Simulation summary

L21 NdCu2In(110) slab, 4.7-Å-thick slab by LDA+U -> WF 3.19 eV
Cu3Al(10-10) slab [No. 194], 8.9-Å-thick slab by HSE06 (remark: doubtful) -> WF 4.50 eV
Ti2Ta2C3(001) slab [No. 12], 5.2-Å-thick slab by rMS-RPBEl -> WF 3.15 eV
Ga2V2O7(010) slab [No. 12], 12.8-Å-thick slab by LDA -> WF 4.89 eV